[DFT (PBEsol)] NiRhF6 in P312: volume = 11.1 Å³/atom
[DFT (r2SCAN)] Ni₃Pt₄IrSi₄ in Pm, monoclinic: volume = 13.0 Å³/atom
[DFT (PBEsol)] RuIrO₃ in Pm3̄m, cubic (remark: doubtful): volume = 11.1 Å³/atom
[DFT (PBEsol)] Al3BN4 in Imm2: volume = 9.4 Å³/atom
[rVV10] In₂PdRh in P4/mmm, tetragonal, ordered P4/mmm structure with 67% unlike-atom pairs: volume = 17.8 Å³/atom
[DFT (r2SCAN)] SnCdPb₆Te₈ in P2/m, monoclinic: volume = 33.7 Å³/atom
[GFN1-xTB (tight binding)] AlGaIn₂N₄ in Amm2, orthorhombic, -1% axial strain in the [100] direction: volume = 14.6 Å³/atom
[optB88-vdW] MgK₂Cl₂I₂ in I4/mmm, tetragonal, P = 1.5 GPa: volume = 29.6 Å³/atom
[r2SCAN+D3(BJ)] Ge₂H₆O₂Te in Cmcm, orthorhombic: volume = 14.1 Å³/atom
[HSE03] Cu₃Au₅ in I4mm, tetragonal: volume = 15.6 Å³/atom
[DFT (r2SCAN)] NiV₂ in I4/mmm, tetragonal: volume = 12.4 Å³/atom
[rev-vdW-DF2] GeSn₃S₅Te₃ in P3m1, trigonal: volume = 25.5 Å³/atom